Calculated properties

We ran r²SCAN on r²SCAN+rVV10 geometries on a surface Al atom (bonded to 3 N, and to N of the adsorbate; level with the adsorbate-free surface's top heavy atom; one of 3 alike) beside the adsorbed product of the step Ti(NMe2)4 → Ti(NMe2)3* + NMe2* on bare AlN(10-10) surface (θ = 1.08 nm⁻²) (remark: the product may have lower forms) and found that its Bader charge on Al in the ground state is 2.40 e, its Bader charge of Al with the core hole (hole charge included) is 2.68 e and its range (max − min) of Al 2p3/2 shifts over like atoms in the initial-state approximation is 0.55 eV.